Crystal & Symmetry & Case & Method & Ionization potential [eV] & measured \\
\hline
CsNa₂BO₃ & - & (100)-oriented film, approx. thickness 9 Å, S instead of the outermost O & PBE0@PBE & 4.77 & - \\
Sr₂HfSnO₆(100) surface & I4/m & 8.7 Å thick film & HSE06 hybrid DFT & 6.96 & - \\
2H-stannic sulfide & - & isolated sheet, layer count 4 & optB86b-vdW & 6.75 & SnS2 (P-3m1): ionisation energy 6.44 eV (single crystal, 300 K, slight surface contamination, possible band bending, XPS) \\
barium zinc fluoride(110) surface & Cmc2₁ & 12.1 Å thick film & r2SCAN meta-GGA & 6.37 & - \\
MgSn₂O₅(001) surface & Cmcm & 10.2 Å thick film & PBE+D3(BJ) & 6.38 & - \\
ordered Mg₀.₇₅Zn₀.₂₅S(112̄0) surface & P6̄m2 & 8.4 Å thick film & DFT (PBEsol) & 5.70 & - \\
Cs2SnBr2I4 & I4/mmm & (101) surface, 20.5 Å film & revPBE & 5.61 & - \\
ordered InP₀.₈As₀.₂(100) surface & I4̄m2 & 8.5 Å thick film & revPBE+D3(BJ) & 5.07 & - \\